Simulation summary

RPBE//rev-vdW-DF2 predicts that SiH4* + Cl* → SiH3* + HCl* on Rh(211) (5.6 Cl/nm² precoverage) (1.07 nm² cell) (remark: an adsorbed state may be short-lived; only a state on top of the layer, and a chemisorbed one may have been missed; it may split as it lands; only an estimate, as no saddle converged) has a reaction barrier referenced to the separately adsorbed reactants of 0.92 eV.